First-principles data

formula; space group; functional; result
In4Se5S; Pm; DFT (r2SCAN); wavenumber of the lowest-lying optical phonon at the Brillouin zone centre (negative if imaginary) 27.30 cm⁻¹
Ta4Ti2C3; P3m1, trigonal; hybrid DFT (HSE06); calculated band-gap energy 0.0 eV